Simulation summary

At the DD-RSH-CAM level, monoclinic W3O12S (P21/c) shows a calculated band gap by DD-RSH-CAM of 3.51 eV.

At the DD-RSH-CAM level, Li6TeS2 (P-31m) shows a calculated band gap by DD-RSH-CAM of 4.35 eV.